* La₂FeCoO₆ [P-1, No. 2]: PET-OMat-S (machine-learned potential) volume 11.8 A^3/atom
* Sr₂TiRuO₆ [P4/mbm, No. 127], +2% biaxial strain in the (001) plane: GGA-PBE volume 12.6 A^3/atom
* LaBiRu₂O₆ [P4/mmm, No. 123]: PET-OMat-S (machine-learned potential) (remark: without LO-TO splitting) maximum zone-center phonon frequency (no LO-TO splitting) 695 cm⁻¹
* CaBi₂Pb [P4/mmm, No. 123], +1% uniaxial strain along [100], other dimensions held: r²SCAN density of states N(E) averaged over approximately EF ± 0.2 eV 0.523 states/eV per atom, average vF 7.328 10⁵ m/s, strain energy 0.481 meV/atom, σ (uniaxial, tension positive) 0.533 GPa